First-principles data

scheelite-type VScO<sub>4</sub> (I4<sub>1</sub>/a), Mo substitutional on vanadium by r2SCAN with HSE06 band edges (remark: further charges may be stable) → unpaired electron count at charge +1 0.00, unpaired electron count at charge 0 1
κ-Al<sub>2</sub>O<sub>3</sub>(010), top layer O, then a half layer of O and Al, from the bulk band edges by HSE06 → ionization potential (IP) 9.13 eV
Ba2GeTe2Se2 (P21/m), Ge vacancy, in the growth that favours it most by r2SCAN+rVV10 with HSE06 band edges → energy of formation for net charge +2 with the electron chemical potential at the VBM 0.89 eV, energy of formation for net charge +1 with the electron chemical potential at the VBM 1.29 eV, energy of formation for net charge 0 with the electron chemical potential at the VBM 1.85 eV, energy of formation for net charge -2 with the electron chemical potential at the VBM 3.89 eV, energy of formation for net charge -3 with the electron chemical potential at the VBM 5.72 eV, energy of formation for net charge -4 with the electron chemical potential at the VBM 7.59 eV
ZnBa<sub>2</sub>Si<sub>2</sub>O<sub>7</sub> (C2/c), Al substitutional on Zn by HSE06 → (+/-) charge transition level above the VBM 5.68 eV, (+/-) charge transition level below the CBM 0.24 eV
CuYbSi(10-10) (P6<sub>3</sub>/mmc), top layer a half layer of Yb, then CuSi by r²SCAN → mean of the two principal surface stresses (tension positive) -0.5 N/m
(Bi<sub>x</sub>Au<sub>1−x</sub>)<sub>2</sub>Se<sub>3</sub> (x = 0.639) (R-3m), configurationally random alloy by r2SCAN+rVV10 (remark: The cell didn't keep the structure that is given, since its atoms moved up to 1.1 Å from their sites, so its values are those of a distorted form; Its Au was calculated without spin, though such an ion may have a moment. In our three tests the state with spin was the lower, so these values may be a wrong state's) → enthalpy of formation -0.22 eV/atom
Mg6CdZnO8 (P4/mmm), F on O's site, site 2e at 0 0.5 0.5 by r2SCAN with HSE06 band edges (remark: further charges may be stable) → (+/0) charge transition level above the VBM 2.94 eV, (+/0) charge transition level below the CBM 0.02 eV
NbK<sub>3</sub>Se<sub>4</sub> (Pnma), Hf substitutional on Nb by r2SCAN+rVV10 with HSE06 band edges (remark: further charges may be stable) → (0/-) charge transition level above the VBM 0.83 eV, (0/-) charge transition level below the CBM 1.83 eV
SnSrTeO<sub>6</sub> (P312), Te on the Sn site by r2SCAN with HSE06 band edges (remark: further charges may be stable) → 0–0 transition energy for hole capture starting from charge state 0 2.71 eV, reorganization energy for hole capture by the q = 0 defect 1.25 eV, average vibrational quantum for hole capture by a center of charge 0 56 meV, ΔE<sub>b</sub> (classical, nonradiative hole capture, q = 0) 0.42 eV, emission peak energy for radiative hole capture in charge state 0 1.46 eV, emission FWHM at room temperature for hole capture in charge state 0 0.70 eV
β-TeO<sub>2</sub>, Te self-interstitial by r2SCAN+rVV10 with HSE06 band edges (remark: further charges may be stable) → (4+/2+) charge transition level above the VBM 0.98 eV, (4+/2+) charge transition level below the CBM 2.32 eV, (2+/0) charge transition level above the VBM 2.08 eV, (2+/0) charge transition level below the CBM 1.22 eV
CdP<sub>2</sub> (Pna2<sub>1</sub>), Si substitutional on P, crystallographic site 4a located at 0.12, 0.44, 0.35 by r2SCAN with HSE06 band edges → luminescence band width at room temperature for capture of an electron by the defect with charge 0 0.22 eV
c-In<sub>2</sub>O<sub>3</sub>, C substitutional on O paired with a Sn substitutional on In by PBE0 (remark: C_O–Sn_In(+7) has rearranged away from the named sites; C_O–Sn_In(+7) may not be converged; C_O(+6) may not be converged) → association energy for (C<sub>O</sub>-Sn<sub>In</sub>) (q = +7) formed from C<sub>O</sub> (q = +6) + Sn<sub>In</sub> (q = +1) (positive = bound) -2.36 eV
Hf<sub>3</sub>Ba<sub>2</sub>O<sub>8</sub> (C2/m), small electron polaron by r²SCAN → self-trapping energy 0.40 eV, level position below the CBM 1.44 eV, lattice distortion energy 1.04 eV, hopping activation energy E<sub>a</sub> 0.16 eV
ZnCd<sub>2</sub>Te<sub>2</sub>Se (Cmc2<sub>1</sub>), F substitutional on Se, under the most favorable growth conditions for the defect by r2SCAN+rVV10 with HSE06 band edges → midgap formation energy 1.18 eV
Ni<sub>16</sub>Ti<sub>6</sub>Si<sub>7</sub> G-phase, lanthanum dissolved at low concentration by r²SCAN (remark: it replaces Ti; with a chemical potential of -1.59 eV for the replaced atom) → heat of solution with respect to the pure elemental solute 0.55 eV
Sr2MgMoO6 (I4/m), F on O's site, site 8h at 0.22 0.29 0 by r2SCAN with HSE06 band edges (remark: further charges may be stable) → (+/0) charge transition level above the VBM 2.88 eV, (+/0) charge transition level below the CBM 0.66 eV
defect spinel Ti<sub>3</sub>Zn<sub>2</sub>O<sub>8</sub>, O self-interstitial by r2SCAN with HSE06 band edges → emission FWHM at room temperature for hole capture in charge state -2 0.66 eV
InBa<sub>4</sub>P<sub>4</sub>(100) (P4<sub>2</sub>/nmc), top layer Ba (out of BaP), then P (out of BaP) and Ba<sub>2</sub>InP<sub>2</sub> by r2SCAN+rVV10 → outward displacement of the outermost Ba atoms relative to the slab centre -0.12 angstrom
As<sub>2</sub>Te<sub>0.722</sub>Se<sub>2.278</sub> (C2/m), configurationally random alloy by r2SCAN+rVV10 → enthalpy of formation -0.09 eV/atom
TbPt2Sn (P63/mmc), (10-13) surface, ending in half a plane of Sn over TbPt2 by r²SCAN → electron work function 3.85 eV
AlCu<sub>2</sub>BS<sub>4</sub>(102) (I-4), top layer S, then Cu<sub>2</sub>AlBS<sub>2</sub>, from the bulk band edges by r²SCAN → ionization potential (IP) 5.65 eV
monoclinic HfO2 (P21/c), interstitial N next to interstitial N by HSE06 → (4+/2+) charge transition level above the VBM 1.02 eV, (4+/2+) charge transition level below the CBM 4.67 eV, (2+/0) charge transition level above the VBM 1.90 eV, (2+/0) charge transition level below the CBM 3.78 eV, (0/-) charge transition level above the VBM 3.33 eV, (0/-) charge transition level below the CBM 2.36 eV
AgSr<sub>4</sub>F<sub>10</sub>(01-15) (R-3m), top layer 5 F, then Sr<sub>4</sub>Ag by r²SCAN → site-projected magnetic moment of the outermost Ag atoms 0.57 Bohr magnetons
C6H6O4 (P21/m), (10-1) surface, ending in O (out of CO2) over O, H, CO (out of CO2) and C2H, from the bulk band edges by r2SCAN+rVV10 → ionization potential (IP) 7.64 eV